Calculated properties

| compound | space group | system | method | net spin magnetic moment per cell [μ_B] | largest single-site spin moment (m_max) [μ_B] |
|---|---|---|---|---|---|
| YSeF (yttrium selenide fluoride) | No. 11 | point defect Sb_Se (site 4 of 4), site fraction 1/16 | r²SCAN | 1 | 0.426 |